At the r²SCAN level, CdS in F-43m (in tension along [110], other stresses relaxed) shows a shortest interatomic distance d(Cd–S) at the highest stress for pairs that were neighbours before straining of 2.54 Å and a maximum Cd–S bond length at peak stress (bonds as defined in the unstrained crystal) of 2.64 Å.